r2SCAN run on μ-Fe₆Ta₇ finished: highest lattice vibrational frequency = 338 1/cm, arithmetic mean of the phonon frequencies = 176 1/cm, Debye temperature from the mean phonon frequency = 338 K, largest gap in the phonon spectrum = 0 1/cm, zero-point energy = 32.7 meV/atom, constant-volume specific heat capacity at 298 K = 0.189 J/(g K)
r2SCAN+rVV10 run on AlSiSe3 [P-31m], at 300 K finished: lattice thermal conductivity κL in the a direction = 11 W/m·K, κL,b = 11 W/m·K, lattice thermal conductivity along the c axis = 1.7 W/m·K
r2SCAN run on orthorhombic Rh₅Sr₂B₄ [Fmmm, orthorhombic] finished: ρ(300 K) = 45.0 micro-ohm cm
HSE06 run on Tb2O2Te [I4/mmm] finished: σ/τ at zero doping and T = 900 K = 0.00043 ×10¹⁸ per Ω m s
HSE06 + SOC run on monoclinic Sn₂Cd₂Sb₃As [C2, monoclinic], holes finished: 300 K Seebeck coefficient when doped to 1e+18 carriers per cubic centimeter = 148 uV/K, 300 K Seebeck coefficient when doped to 1e+19 carriers per cubic centimeter = 176 uV/K, 300 K Seebeck coefficient when doped to 1e+20 carriers per cubic centimeter = 74 uV/K
r2SCAN run on tetragonal Be₃ZnO₄ [I4̄2m, tetragonal] finished: max. thickness-shear k² = 0.7 %, largest thin-film piezoelectric coefficient e31,f = 0.30 C m⁻², maximum piezoelectric energy-harvesting figure of merit (FOM) = 1.3 GPa
r2SCAN + SOC run on orthorhombic MgBaH₄ [Cmcm, orthorhombic], electron transport finished: 900 K Seebeck coefficient when doped to 1e+18 carriers per cubic centimeter = -704 uV/K, 900 K Seebeck coefficient when doped to 1e+19 carriers per cubic centimeter = -506 uV/K, 900 K Seebeck coefficient when doped to 1e+20 carriers per cubic centimeter = -313 uV/K, 900 K Seebeck coefficient when doped to 1e+21 carriers per cubic centimeter = -145 uV/K
r2SCAN+rVV10 run on hexagonal ordered MoSe₀.₅S₁.₅ [P6̄m2, hexagonal], at a temperature of 300 K finished: cubic anharmonicity of the forces at classical thermal amplitudes as a percentage of the harmonic term = 12, 100 × τ_4ph⁻¹/τ_total⁻¹ for heat-carrying modes = 2, coherence contribution to lattice thermal conductivity in percent = 0.00
r2SCAN + SOC run on rhombohedral ordered Mg₀.₅Hg₀.₅Te [R3m, rhombohedral], electron transport (remark: The undoped crystal's own electrons and holes change the coefficient by 10 μV/K or more up to 10¹⁸ per cm³ at 900 K, and the second set's often at heavier doping and lower temperature too. Those values hang on the gap, and on giving electrons and holes the same relaxation time. r2SCAN usually makes a gap too narrow. HSE06 gives these bands a gap of 0.74 eV) finished: 300 K Seebeck coefficient when doped to 1e+18 carriers per cubic centimeter = -163 uV/K, 300 K Seebeck coefficient when doped to 1e+19 carriers per cubic centimeter = -53 uV/K
r2SCAN and r2SCAN+rVV10 run on W3MoSe2S6 [P3m1] finished: static dielectric constant = 11.4
r2SCAN+rVV10 run on RbSb2 [C2/m], at 600 K finished: median mean free path of heat carriers = 4.2 nm, median speed of heat-carrying phonons = 1.3 km s⁻¹, κ-weighted median phonon relaxation time = 3.0 ps
r2SCAN run on tetragonal Rb₃Nb(O₂)₄ (rubidium tetraperoxoniobate) [I4̄2m, tetragonal] finished: Raman shift Δν̃ of the most intense peak = 910 1/cm, area % of the strongest Raman peak = 23, Raman scattering efficiency of the most intense mode = 66 ×10⁻⁹ per cm per sr, Raman scattering efficiency dS/dΩ summed over all modes = 290 ×10⁻⁹ per cm per sr, isotropic average of the electronic dielectric tensor = 2.67
r2SCAN run on orthorhombic NiSmGe₃ [Cmmm, orthorhombic] finished: a-axis plasma energy = 4.8 eV, plasma frequency along the b axis = 2.5 eV, plasma energy along the c axis = 4.5 eV
r2SCAN + SOC run on monoclinic ZnCu₂SiTe₂Se₂ [C2, monoclinic] (remark: The undoped crystal's own electrons and holes change the coefficient by 10 μV/K or more up to 10¹⁸ per cm³ at 600 K and up to 10¹⁹ at 900 K, and the second set's often at heavier doping and lower temperature too. Those values, of which some even have their sign reversed, hang on the gap, and on giving electrons and holes the same relaxation time. r2SCAN usually makes a gap too narrow. HSE06 gives these bands a gap of 1.24 eV) finished: intrinsic Seebeck coefficient at 600 K = -354 uV/K, intrinsic Seebeck coefficient at 900 K = -237 uV/K
HSE06 + SOC run on tetragonal Ti₃HfBa₄O₁₂ [I4mm, tetragonal], holes finished: 300 K Seebeck coefficient when doped to 1e+18 carriers per cubic centimeter = 636 uV/K, 300 K Seebeck coefficient when doped to 1e+19 carriers per cubic centimeter = 438 uV/K, 300 K Seebeck coefficient when doped to 1e+20 carriers per cubic centimeter = 246 uV/K, 300 K Seebeck coefficient when doped to 1e+21 carriers per cubic centimeter = 81 uV/K
r2SCAN run on A15 Nb₃Te finished: ΔEf = -0.23 eV per atom
HSE06 + SOC run on monoclinic Zn₂GeSiN₄ [P2₁, monoclinic], electron transport finished: 600 K Seebeck coefficient when doped to 1e+18 carriers per cubic centimeter = -422 uV/K, 600 K Seebeck coefficient when doped to 1e+19 carriers per cubic centimeter = -230 uV/K, 600 K Seebeck coefficient when doped to 1e+20 carriers per cubic centimeter = -80 uV/K
r2SCAN+U run on rhombohedral Ti₂MnGeO₆ [R3, rhombohedral] finished: vibrational contribution to the free energy at 50 K = 61 meV/atom, vibrational contribution to the free energy at 100 K = 60 meV/atom, vibrational contribution to the free energy at 200 K = 50 meV/atom, vibrational contribution to the free energy at 298 K = 33 meV/atom, vibrational contribution to the free energy at 600 K = -57 meV/atom, vibrational contribution to the free energy at 1000 K = -233 meV/atom
r2SCAN run on tetragonal In₂Pd₈Se [P4/mmm, tetragonal] finished: phonon energy at which the cumulative resistivity at 77 K reaches 50% of its total = 10 meV
r2SCAN run on tetragonal MnNaSb [P4/nmm, tetragonal], at a temperature of 300 K finished: median mean free path of heat carriers = 27 nm, median speed of heat-carrying phonons = 1.9 km s⁻¹, κ-weighted median phonon relaxation time = 13 ps
r2SCAN run on monoclinic Tm₂Na₂B₂TeO₁₀ [P2₁/c, monoclinic] finished: ωLO,max = 1469 1/cm
r2SCAN + SOC run on rhombohedral BaMg₂As₂O₈ [R3̄, rhombohedral], electron transport finished: 900 K Seebeck coefficient when doped to 1e+18 carriers per cubic centimeter = -536 uV/K, 900 K Seebeck coefficient when doped to 1e+19 carriers per cubic centimeter = -339 uV/K, 900 K Seebeck coefficient when doped to 1e+20 carriers per cubic centimeter = -158 uV/K
r2SCAN run on trigonal OsRuSrO₆ [P312, trigonal], at a temperature of 600 K finished: lattice thermal conductivity κL in the a direction = 3.2 W/m·K, κL,b = 3.2 W/m·K, lattice thermal conductivity along the c axis = 1.6 W/m·K
r2SCAN run on tetragonal AlGaCu₂S₄ [I4̄2m, tetragonal] finished: rms vibrational amplitude of copper in the c direction at 298 K = 0.116 Å, √⟨u_⊥c²⟩ of Cu at 298 K = 0.118 Å, rms vibrational amplitude of gallium in the c direction at 298 K = 0.090 Å, √⟨u_⊥c²⟩ of Ga at 298 K = 0.088 Å, rms vibrational amplitude of aluminum in the c direction at 298 K = 0.090 Å, √⟨u_⊥c²⟩ of Al at 298 K = 0.086 Å